With PBE0, we obtain for Sc5W2O12 (C2/m, no. 12) (remark: the magnetic order is undecided) a net magnetic moment of 0.0 μB/atom.